First-principles data

When ScCdInO4 (space group R3m) is calculated with MACE-MPA-0 (machine-learned potential) (remark: without LO-TO splitting), the maximum zone-center phonon frequency (no LO-TO splitting) is 540 cm⁻¹.
When Sr2CaO3 (space group P-3m1) ((0001) plane strained biaxially by -1%) is calculated with PET-OMat-S (machine-learned potential) (remark: without LO-TO splitting), the maximum zone-center phonon frequency (no LO-TO splitting) is 458 cm⁻¹.
We ran MACE-MPA-0 (machine-learned potential) on Al3Sb2As (space group Cm) (remark: without LO-TO splitting) and found that its maximum zone-center phonon frequency (no LO-TO splitting) is 315 cm⁻¹.
When HfNb3Ga2N2 (space group P3m1) is calculated with GGA-PBEsol (remark: without LO-TO splitting), the maximum zone-center phonon frequency (no LO-TO splitting) is 569 cm⁻¹.
We ran PET-MAD-S 1.6 (machine-learned potential) on Ge3Si2C (space group I-4m2) (remark: without LO-TO splitting) and found that its maximum zone-center phonon frequency (no LO-TO splitting) is 547 cm⁻¹.
We ran GAM on Mg2CdBN3 (space group P6_3/mmc) (remark: without LO-TO splitting) and found that its maximum zone-center phonon frequency (no LO-TO splitting) is 1778 cm⁻¹.
When Hf2V3Cr (space group R-3m) is calculated with HSE06 hybrid DFT (remark: without LO-TO splitting), the maximum zone-center phonon frequency (no LO-TO splitting) is 266 cm⁻¹.
We ran MACE-MPA-0 (machine-learned potential) on Al2AsSb (space group R3m) (remark: without LO-TO splitting) and found that its maximum zone-center phonon frequency (no LO-TO splitting) is 332 cm⁻¹.
We ran r2SCAN meta-GGA on Al4GeO8 (space group C2/m) ([100] axis strained uniaxially by +2%) (remark: without LO-TO splitting) and found that its maximum zone-center phonon frequency (no LO-TO splitting) is 910 cm⁻¹.
When V2TiSiC4 (space group P3m1) is calculated with GFN1-xTB (tight binding) (remark: without LO-TO splitting), the maximum zone-center phonon frequency (no LO-TO splitting) is 752 cm⁻¹.
When TiVW2N2 (space group Imm2) is calculated with PET-OMAD-S (machine-learned potential) (remark: without LO-TO splitting), the maximum zone-center phonon frequency (no LO-TO splitting) is 675 cm⁻¹.
We ran EAM (force field) on Cu6MgAl (space group Fm-3m) (remark: without LO-TO splitting) and found that its maximum zone-center phonon frequency (no LO-TO splitting) is 385 cm⁻¹.
We ran PET-OMat-S+D3(BJ) (machine-learned potential) on Bi2S2Se (space group R-3m) (uniaxial [1-100] strain of +1.6%, laterally clamped) (remark: without LO-TO splitting) and found that its maximum zone-center phonon frequency (no LO-TO splitting) is 250 cm⁻¹.
As measured, unstrained KTaO3 (cubic perovskite, Pm-3m) has a highest zone-centre phonon of 838 cm⁻¹ (232 K, infrared reflectance). We ran r2SCAN meta-GGA on cubic potassium tantalum oxide ([001] axis strained uniaxially by +1.2%) (remark: without LO-TO splitting) and found that its maximum zone-center phonon frequency (no LO-TO splitting) is 531 cm⁻¹.
We ran GGA-PBEsol on Ni3Ge (space group P6_3/mmc) ([1-100] axis strained uniaxially by +2.4%) (remark: without LO-TO splitting) and found that its maximum zone-center phonon frequency (no LO-TO splitting) is 307 cm⁻¹.
When Ir4As4TeSe3 (space group R3) is calculated with HISS (remark: without LO-TO splitting), the maximum zone-center phonon frequency (no LO-TO splitting) is 295 cm⁻¹.
We ran r2SCAN meta-GGA on KInSi (space group P-6m2) (remark: without LO-TO splitting) and found that its maximum zone-center phonon frequency (no LO-TO splitting) is 328 cm⁻¹.
When BiF3 (space group Cmcm) is calculated with PBEsol+D3(BJ) (remark: without LO-TO splitting), the maximum zone-center phonon frequency (no LO-TO splitting) is 429 cm⁻¹.
We ran GGA-PBEsol on Al4NP3 (space group Amm2) (remark: without LO-TO splitting) and found that its maximum zone-center phonon frequency (no LO-TO splitting) is 555 cm⁻¹.
We ran DFT-LDA on LiSrP (space group P-6m2) ((11-20) plane strained biaxially by -2.4%) (remark: without LO-TO splitting) and found that its maximum zone-center phonon frequency (no LO-TO splitting) is 476 cm⁻¹.
We ran r2SCAN meta-GGA on LiThNSe (space group R-3m) (under +4.5% shear between [11-20] and [1-100]) (remark: without LO-TO splitting) and found that its maximum zone-center phonon frequency (no LO-TO splitting) is 567 cm⁻¹.
When Hf2Mn3Ga (space group R-3m) (+1% biaxial strain in the (0001) plane) is calculated with GGA-PBEsol (remark: without LO-TO splitting), the maximum zone-center phonon frequency (no LO-TO splitting) is 350 cm⁻¹.
When Ni6CoSb (space group P-6m2) is calculated with r2SCAN meta-GGA (remark: without LO-TO splitting), the maximum zone-center phonon frequency (no LO-TO splitting) is 288 cm⁻¹.
When AgBiOSe (space group P4/nmm) ((110) plane strained biaxially by +3%, remaining dimensions unchanged) is calculated with GGA-PBEsol (remark: without LO-TO splitting), the maximum zone-center phonon frequency (no LO-TO splitting) is 386 cm⁻¹.
When CsK2Au3 (space group P4/mmm) is calculated with GGA-PBEsol (remark: without LO-TO splitting), the maximum zone-center phonon frequency (no LO-TO splitting) is 144 cm⁻¹.
When Rb3CuI2 (space group Immm) (fixed Rb3AuI2 cell) is calculated with PET-MAD-S 1.6 (machine-learned potential) (remark: without LO-TO splitting), the maximum zone-center phonon frequency (no LO-TO splitting) is 89 cm⁻¹.
When YCo2Ge2 (space group I4/mmm) ((001) plane strained biaxially by +3%) is calculated with HSE06 hybrid DFT (remark: without LO-TO splitting), the maximum zone-center phonon frequency (no LO-TO splitting) is 288 cm⁻¹.
We ran r2SCAN+D3(BJ) on Sr3AsBr3 (space group Pm-3m) (remark: without LO-TO splitting) and found that its maximum zone-center phonon frequency (no LO-TO splitting) is 156 cm⁻¹.
We ran EAM (force field) on Zr4FeNi (space group P4/mmm) (remark: without LO-TO splitting) and found that its maximum zone-center phonon frequency (no LO-TO splitting) is 230 cm⁻¹.
When TlGa4AlP6 (space group P3m1) is calculated with PET-OMat-S (machine-learned potential) (remark: without LO-TO splitting), the maximum zone-center phonon frequency (no LO-TO splitting) is 434 cm⁻¹.
When MgNb2Ni3 (space group P4/mmm) ((001) plane strained biaxially by +1.6%, remaining dimensions unchanged) is calculated with HSEsol (remark: without LO-TO splitting), the maximum zone-center phonon frequency (no LO-TO splitting) is 272 cm⁻¹.
We ran GGA-PBEsol on Au2Cd3 (space group P-3m1) (remark: without LO-TO splitting) and found that its maximum zone-center phonon frequency (no LO-TO splitting) is 157 cm⁻¹.